Computed values

Calculations on the initial uptake of (cyclopentadienyl)tris(dimethylamido)hafnium with no inhibitor on clean copper (111) versus OH-terminated amorphous TiO2 (4.1 OH/nm²) (gas-phase precursor at a pressure of 10 Pa) with transition-state theory on r2SCAN+rVV10 (no better than guessing on published processes) (remark: this method missed its lab check on sticking probabilities; first steps on ideal surfaces, not a film's selectivity; one patch of a glass that a learned potential made; this approach missed its lab check on selectivity; uptake on Cu(111) may be too high; uptake on TiO2 may be too high) yield a log10[uptake rate on Cu(111) / uptake rate on TiO2] at 150 °C of 0.0, a log10[uptake rate on Cu(111) / uptake rate on TiO2] at 250 °C of -0.1 and a log10[uptake rate on Cu(111) / uptake rate on TiO2] at 350 °C of -0.8.